CsLiOsH6 (space group Cm) was studied in r²SCAN, where its average Cs Bader charge equals 0.82 e, its average Li Bader charge equals 0.88 e, its average Os Bader charge equals 0.51 e and its average H Bader charge equals -0.37 e.
SrMgSn (space group Pnma) was studied in r²SCAN, where its elastic stiffness C11 equals 84.5 GPa, its elastic stiffness C12 equals 16.9 GPa, its elastic stiffness C13 equals 17.0 GPa, its elastic stiffness C22 equals 85.8 GPa, its elastic stiffness C23 equals 32.5 GPa and its elastic stiffness C33 equals 58.2 GPa.
Ni14CuAs (space group Amm2) was studied in r²SCAN, where its abs(CQ) for As equals 18.7 MHz and its highest zero-field quadrupole resonance frequency of the As nuclei equals 9.40 MHz.
HfPd14In (space group P4/mmm) was studied in r²SCAN, where its per-atom electron population of the occupied Hf(5d) states equals 2.6, its centroid of the occupied Hf 5d PDOS (EF = 0) equals -3.32 eV, its per-atom electron population of the occupied Pd(4d) states equals 9.3, its centroid of the occupied Pd 4d PDOS (EF = 0) equals -2.59 eV, its per-atom electron population of the occupied In(5s) states equals 1.1 and its centroid of the occupied In 5s PDOS (EF = 0) equals -6.55 eV.
CuF (space group I41/amd) was studied in r²SCAN, where its copper electric field gradient (Vzz) equals -3.64 ×10²¹ V/m², its copper electric field gradient (EFG) asymmetry parameter equals 0.96, its abs(CQ) for Cu equals 19.4 MHz, its highest zero-field quadrupole resonance frequency of the Cu nuclei equals 11.1 MHz, its fluorine electric field gradient (Vzz) equals -10.3 ×10²¹ V/m² and its fluorine electric field gradient (EFG) asymmetry parameter equals 0.20.
La5SbTe4 (space group I4/mmm) was studied in r2SCAN+rVV10, where its R(450 nm) equals 22 %, its R(550 nm) equals 21 %, its R(633 nm) equals 22 % and its R(650 nm) equals 22 %.
Zr4Zn3In (space group P4/mmm) was studied in r²SCAN, where its abs. cross section per particle volume (small sphere in water, 400–700 nm) equals 14 μm²/μm³ and its abs. cross section per particle volume (small sphere in water, 700–1350 nm) equals 4.8 μm²/μm³.
Within r²SCAN, TlErMo2O8 (space group P-3m1) is found to have an energy spacing of the two uppermost valence bands of 0.19 eV.
Within r2SCAN+rVV10, C9H6Cu3O9 (space group P21/m) is found to have an elastic stiffness C44 of 45.2 GPa, an elastic stiffness C55 of 29.6 GPa, an elastic stiffness C66 of 10.2 GPa, an elastic stiffness C15 of 13.1 GPa, an elastic stiffness C25 of 3.5 GPa and an elastic stiffness C35 of 51.2 GPa.
Within r²SCAN, Li7AsN4 (space group P4_2/nmc) is found to have an electron effective mass m* of 0.47 m_0.
Within r²SCAN, CaIn3Sn (space group Cmcm) is found to have an enthalpy of formation of -0.30 eV/atom.
ordered Cu3Ga0.5Al0.5 (space group Pmm2) was studied in r²SCAN, where its maximum ρλ over the transport axes equals 9.21 ×10⁻¹⁶ Ω m².